DFT results

r²SCAN predicts that O impurity at the Σ9 (114)[11̄0] symmetric tilt grain boundary in body-centered cubic W (most stable site, one solute atom per 0.85 nm²) has a nearest W neighbor distance of the O solute of 2.07 Å, a QTAIM charge of the O solute of -1.28 e and a Voronoi volume V_V of solute O of 12.2 Å³.